DFT results

With LAK on r2SCAN geometries, we obtain for the 30 In atoms in a-InGaZnO (In:Ga:Zn = 5:1:6) (quenched sample no. 6, free of defects) (remark: such values missed their lab check, which had only other elements; a learned potential made the glass) an absolute indium-115 quadrupolar coupling C_Q averaged over all indium atoms of 190 MHz, an average magnitude of C_Q(¹¹⁵In) for the 17 In atoms bonded to 5 O of 207 MHz and an average magnitude of C_Q(¹¹⁵In) for the 13 In atoms bonded to 6 O of 167 MHz.

Calculations on the gas-phase insertion Ni(tmeda)Cl2 + SiF2 → Ni(SiClF2)(tmeda)Cl (tmeda: tetramethylethylenediamine) with ωB97X-D3(BJ) yield a first reactant's reacting Ni–Cl bond length of 2.21 Å, a Mayer bond order in reactant 1 of the Ni–Cl bond involved in the reaction of 0.83 and a Hirshfeld partial charge on the Ni atom of the first reactant of 0.28 e.

With LAK on r2SCAN geometries, we obtain for an O atom (bonded to 3 Ga and 1 Zn; to 2 Ga and 2 Zn without the defect; 3.92 Å from the defect) at an O vacancy holding two H (charge +2; as one H on metal and a hydroxyl; the missing O was bonded to 2 Ga and 1 Zn; nearest metals Ga at 1.5 Å, Zn at 2.4 Å, Ga at 2.5 Å, Zn at 3.1 Å and Zn at 3.3 Å) in amorphous GaZnO_x (Ga/Zn = 1/1) (remark: such values missed their lab check; a learned potential made the glass) a ¹⁷O quadrupolar coupling constant C_Q of 2.64 MHz.

With LAK on r2SCAN geometries, we obtain for an H atom (of a hydroxyl; nearest O at 1.031 and 1.47 Å; its O has Ga at 1.98 Å (which has 4 O), In at 2.24 Å (5 O), In at 2.31 Å (6 O)) at interstitial H (charge +1; as a hydroxyl; nearest metals In at 2.6 Å, In at 2.7 Å, Ga at 2.7 Å, In at 2.8 Å and In at 3.0 Å) in amorphous In-Ga-Zn oxide (In:Ga:Zn = 2:1:2) (remark: such values missed their lab check, which had only other elements; a learned potential made the glass) a ²H quadrupole coupling constant C_Q of 0.127 MHz and an EFG asymmetry parameter η of 0.13.

Calculations on an ordered monolayer of the carboxylic acid C11H5F17O2 (R-COOH → RCOO* + ½ H2, R = 1H,1H,2H,2H-perfluorodecyl) on bare Al(111) with optB88-vdW on rev-vdW-DF2 geometries (remark: not checked against measurements; a thicker slab binds a little more weakly; a small difference, which magnifies errors) yield a ΔE per added molecule (2.42 → 2.90 molecules/nm², ΔE < 0 favorable) of -3.9 eV and a ΔE per added molecule (2.90 → 3.63 molecules/nm², ΔE < 0 favorable) of -3.0 eV.

Calculations on a Cl atom (bonded to W) of intact adsorbed WCl5 on clean C54-TiSi2(001) (at a coverage of 0.64/nm²) with r2SCAN on r2SCAN+rVV10 geometries (remark: the thin slab distorts; the surface is metastable, as it has a lower form; at best metastable, as a reacted form is lower) yield a net Bader charge of the chlorine atom in the ground state of -0.59 e.

Calculations on an Al atom (bonded to 4 O at 1.70 to 1.83 Å; 2.5 Å from the defect's centre; 4.5 Å into the amorphous Al2O3 from the interface at the Ga face (0001) of Al0.25Ga0.75N) at interstitial H (charge -1; 3.4 Å into the amorphous Al2O3 from the interface at the Ga face (0001) of Al0.25Ga0.75N) in a stack of Al2O3-on-Al0.25Ga0.75N heterostructure with (0001) substrate orientation with PBEsol ΔSCF on HSE06 geometries (remark: atoms' shifts narrowly missed their lab check; one small model of the interface; the glass has partly ordered; the frozen core made Al's shifts 12% off in test molecules) yield an Al 2p core-level shift relative to the same atom in the defect-free structure of -0.15 eV, an initial-state contribution to the Al 2p core-level shift relative to the same atom without the defect of -0.13 eV and an Al 2p ΔBE, final-state part (with defect minus without, same atom) of -0.02 eV.

With r2SCAN+rVV10//rev-vdW-DF2, we obtain for Al(C2H5)3* → Al(C2H5)2* + C2H5* on Br-precovered (6.9 nm⁻²) Al/Sc-terminated Al3Sc(111) (A = 1.16 nm²) (remark: the same calculation in rev-vdW-DF2 missed its lab check on clean surfaces' barriers; it binds differently on the clean surface) a ΔE_TS relative to the clean surface (gas-phase reference for both) of 1.68 eV.

Calculations on N migration by the interstitial mechanism in Ti2AlC [P63/mmc] (in the fastest direction, within the (001) plane) with r2SCAN + harmonic transition-state theory (remark: not checked against measurements; most of the impurity would be trapped at vacancies, so a measured diffusivity would be lower; reaching this path from the most stable site may cost more) yield a log10 diffusivity (m²/s, T = 100 °C) of -24.7, a log10 diffusivity (m²/s, T = 400 °C) of -16.2, a log10 diffusivity (m²/s, T = 800 °C) of -12.2, a diffusion E_a (local Arrhenius slope, 400 °C) of 1.42 eV and a log10 of the diffusion pre-exponential factor D_0 (m²/s) at 400 °C of -5.5.

Calculations on an ordered alloy with S on 1 of 16 Ge sites in Ge [Fd-3m] (neutral Ge15S cell of symmetry R3m, in tension along [111], other stresses relaxed) with GGA-PBEsol yield a true tensile stress σ at ε = 1% of 0.99 GPa, a true tensile stress σ at ε = 2.5% of 2.26 GPa, a true tensile stress σ at ε = 5% of 4.29 GPa, a true tensile stress σ at ε = 7.5% of 6.11 GPa, a true tensile stress σ at ε = 10% of 7.68 GPa and a true tensile stress σ at ε = 12.5% of 8.82 GPa.

With transition-state theory on PBEsol with r2SCAN+rVV10's prefactor, we obtain for a Mg monomer at a close-packed step on Ir(100) (remark: the same calculation in r2SCAN+rVV10 missed its lab check on barriers) a rate constant k(25 °C) per path for hops along the step's lower edge of 530000 s⁻¹, a rate constant k(100 °C) per path for hops along the step's lower edge of 1.3e+07 s⁻¹, a rate constant k(250 °C) per path for hops along the step's lower edge of 5.4e+08 s⁻¹ and a rate constant k(400 °C) per path for hops along the step's lower edge of 4.2e+09 s⁻¹.

Calculations on interstitial Rh in Mo3Si [Pm-3n] with optB86b-vdW on r2SCAN geometries (remark: not checked against measurements) yield a solution energy of Rh relative to bulk Rh of 5.71 eV.

Calculations on CH2CH on Al-terminated D0₂₃-ZrAl3(110) with RPBE//rev-vdW-DF2 (remark: the same calculation in rev-vdW-DF2 missed its lab check) yield a formation energy ΔE_f with respect to gaseous CH4 and H2 of 2.40 eV.

With HISS, we obtain for Hf on Si's site near the interface of Hf0.5Zr0.5O2/SiO2 on Si(001) (0.8 Å into the amorphous SiO2 from interface 2, the first interface of SiO2 with Hf0.5Zr0.5O2, at a site bonded to 4 O) (remark: one site in one model; shallow levels aren't counted) a stable charge state throughout the Si band gap of 0.00 e.

With HISS, we obtain for Mg on Al's site next to interstitial H in wurtzite AlN [P63mc] (net spin 0 μB at charge 0 and 1 μB at charge -1, in a metastable form at charge -1) (remark: one charge is never the lowest (negative U); such values missed their lab check) a ΔE_rel at q = 0, initial geometry q = -1 of 4.19 eV.

With LAK on r2SCAN geometries, we obtain for an O atom (bonded to 4 In at 2.08 to 2.31 Å) in amorphous InGaO_x (In/Ga = 3/1) (quenched sample no. 5, free of defects) (remark: such values missed their lab check; a learned potential made the glass) a ¹⁷O quadrupolar coupling constant C_Q of -1.37 MHz.

Calculations on a Si atom (in SiH3; bonded to 3 H, and to 2 O of the surface) of the adsorbed product of the step O-H* + SiH3(NSi2H6) → O-SiH3* + disilazane on hydroxylated monoclinic HfO2(-111), with 2.3 terminal OH and 2.3 bridging OH per nm² (coverage 0.76 per nm²) with r2SCAN on r2SCAN+rVV10 geometries (remark: the product may have lower forms) yield a net Bader charge of the silicon atom in the ground state of 2.91 e, a q_Bader(Si) with the core hole (hole charge included) of 2.45 e and an extra electrons in the adsorbate's Bader volumes with the core hole relative to the ground state (overestimate of charge transfer) of 0.52.

With r²SCAN, we obtain for Si on C's site next to interstitial C in C [Fd-3m] (charge +1, C1 but nearly Cs symmetry, local vibrational mode: the 3rd highest of 3, mostly of atoms other than the defect's C) a harmonic isotopic shift Δν relative to ¹²C on ¹³C labeling of the defect's C atom of -1.7 cm-1.

With r²SCAN, we obtain for an O atom (bonded to 1 In and 2 Ga; 2.89 Å from the defect) at an O vacancy holding two H (charge +2; as one H on metal and a hydroxyl; the missing O was bonded to 1 In, 1 Ga and 1 Zn; nearest metals Ga at 2.0 Å, In at 2.2 Å, Zn at 2.2 Å, Ga at 3.2 Å and Ga at 3.8 Å) in a-InGaZnO (In:Ga:Zn = 1:4:1) (remark: not checked against measurements; a learned potential made the glass; without the cell's charged background, about 0.2 eV higher per unit of positive charge; with the core hole its sign may differ) an O 1s BE shift (initial state only) vs. mean O BE of the defect-free film of -0.03 eV and an initial-state oxygen 1s core-electron binding energy minus that of the same atom without the defect of 0.13 eV.

With r²SCAN, we obtain for the O_{i}–Hf_{Y} pair in cubic Y2O3 [Ia-3] (charge-state-specific ground-state geometry) (remark: not checked against measurements) an ε(1+/1-) − E_v of 1.01 eV, a pressure coefficient of ε(+1/-1) − E_V of 1 meV/GPa and a pressure dependence of the (+1/-1) level depth below E_C, d(E_C − E_T)/dP of 27 meV/GPa.

Calculations on the W_Hf defect near the amorphous HfO2/1L WSe2 interface (distance to interface 1 = 1.8 Å, in a-HfO2, O coordination number 5) with HSE06+D3(BJ) (remark: one site in one model; includes a wider rearrangement of the stack; this method missed its lab check; includes rebonding) yield a vertical level for charge +2 → +1 above the VBM of monolayer WSe2 of 1.69 eV, a relaxation energy after the vertical transition from charge +2 to +1 of 1.21 eV, a vertical level for charge +1 → +2 above the VBM of monolayer WSe2 of -0.49 eV, a relaxation energy after the vertical transition from charge +1 to +2 of 0.97 eV and a total mass-weighted displacement, +2/+1 of 3.2 amu^½ Å.

Calculations on a surface Pd atom (bonded to H and 9 Pd, and to Si of the adsorbate; 0.1 Å above the adsorbate-free surface's top heavy atom; one of 4 alike) beside reacted Si2H6 (split into 2 × SiH (on Pd) and 4 × H (on Pd)) on bare Pd(111) slab (at a coverage of 0.95/nm²) with RPBE ΔSCF on r2SCAN+rVV10 geometries (remark: its lab check passed, but had no case like this; other products may be lower) yield a Pd 3d5/2 binding energy (referenced to the Fermi level, calibrated to one measured line) of 336.04 eV and a XPS chemical shift of Pd 3d5/2 from the substrate component of 0.95 eV.

Calculations on aqueous In-O scission with HF2⁻ as the etching species (InF2(H2O)-OIn(OH)2(H2O) cluster for In2O3) (with 3 extra explicit water molecules and 1 M etchant, route where the new group first attaches to the metal) with LC-ωPBE-D3(BJ)/SMD//B3LYP-D4 (remark: this method missed its lab check; the change with temperature is unreliable; the metal has fewer neighbors than in many solids, so may react far more easily than its film; the metal may hold too few waters; ωB97M-V's barriers on metals are below measured ones; forms with a further bridge, which can be much lower, were left out) yield a log10 of the Eyring rate constant per bond (s⁻¹) at 80 °C and 1 M etchant of 5.9.

Calculations on a single Mg adatom at an A step (with a square microfacet) of Zn(0001) with GGA-PBEsol (remark: the same calculation in r2SCAN+rVV10 missed its lab check on metal adatoms) yield a step-foot adsorption energy, E_ads = E(slab+atom) − E(slab) − E(atom) of -1.707 eV.

With TASK on r2SCAN+rVV10 geometries, we obtain for a shorted capacitor of wurtzite Al0.67Sc0.33N (0001) on Mo(110) and under Al(111) (8 cation planes thick, ordered alloy with zigzag chains of the rarer cation, bcc Mo and fcc Al strained to fit the film, abrupt single-domain model, at the top electrode) (remark: the same calculation in r2SCAN+rVV10 missed its lab check; an electrode reconstructed; includes any change in the interface's bonding) a ΔΦ_B for electrons (P away from electrode − P toward electrode) of -0.16 eV.

With GGA-PBEsol, we obtain for a single Pt adatom at a B step (with a triangular microfacet) of Rh(111) a nearest-neighbour distance to Rh at the foot of the step of 2.56 Å, a Bader atomic charge at the step foot of -0.26 e and a magnitude of the Hirshfeld spin moment at the step's foot of 0.00 μ_B.

With RPBE//rev-vdW-DF2, we obtain for the reaction Co(Me-amd)2* → Co(Me-amd)* + Me-amd* on Si-terminated CoSi2(111) precovered with 6.1 Co per nm² (1.49 nm² cell, Me-amd: N,N'-dimethylacetamidinate) (remark: the barrier may be too high, as the path starts above the reactants' lowest state; DFT didn't follow the whole path) an activation energy from the adsorbed reactant of 0.74 eV and an E_TS − E(gas-phase reactant) of -0.48 eV.

With DD-r2SCAN, we obtain for the H_{i}–V_{Si} pair in 4H-SiC [P63mc] (charge-state-specific ground-state geometry) (remark: the spin is unsure; not checked against measurements) an algebraically smallest eigenvalue of P_ij, the elastic dipole tensor, in the -1 charge state with E_F at the valence-band edge (positive if the crystal expands) of 1.7 eV, an intermediate principal component of the defect elastic dipole in charge state -1, Fermi energy at the valence-band maximum, positive for a defect that expands the host of 1.7 eV and a maximum eigenvalue of the elastic dipole tensor P_ij for q = -1 and E_F = E_VBM (positive = expansive) of 9.8 eV.

With r²SCAN, we obtain for a freestanding 0.99-nm-thick (010)-oriented thin film of ZrSi2 [Cmcm] (6 atomic planes, both surfaces ending in Si 2.14 Å above the adjacent Zr plane as cut) (remark: not checked against measurements) an energy per atom relative to the bulk crystal at 0 K (excess atoms referenced to diamond-structure Si) of 0.457 eV atom⁻¹ and a surface energy per nominal area at 0 K (excess atoms referenced to diamond-cubic Si) of 2.17 J m⁻².

Calculations on an extra Y atom in amorphous SiOₓ with x = 1.5 (charge +2, Fermi level at mid-gap, mean over cells' lowest sites) with r²SCAN (remark: not checked against measurements; the glass is a bond-switching model; the glass settled further in some cells; charge or spin leaves the guest in some cells) yield a solution energy relative to bulk Y of 1.25 eV and a solution energy (atomic Y reference) of -2.86 eV.

Calculations on low-density amorphous InGaZnO4 (mass density 5.53 g/cm³) containing an H_i defect (mean across sites) with HSE06 + transition-state theory with r2SCAN prefactors (remark: a learned potential made the glass; not checked against measurements) yield a log10 proton hopping rate [s⁻¹], lowest-E_a jump to a neighboring O, charge +1, 100 °C of 4.4 and a log10 proton hopping rate [s⁻¹], lowest-E_a jump to a neighboring O, charge +1, 250 °C of 6.8.

Calculations on the reaction Si3H8* → SiH3SiH2* + SiH3* on Si-terminated PtSi(011) (axes b < a < c) precovered with 3.8 CH2CHCH2 per nm² (A = 1.58 nm²) with RPBE//rev-vdW-DF2 (remark: the layer rearranges into a higher form than its reference, and a lower one may exist; a lower path, on which other bonds change too, may exist; the clean surface was searched harder than the layer) yield a ΔE_TS relative to the clean surface (gas-phase reference for both) of 1.95 eV.